| crystal | system | theory | remark | E$_{seg}$,min (from a bulk Au substitutional site, negative if bound) [eV] |
|---|---|---|---|---|
| Tl at the Σ7 (321)[-111] symmetric tilt grain boundary in fcc Au | one solute atom per 0.95 nm² | r2SCAN | this method missed its lab check | -0.49 |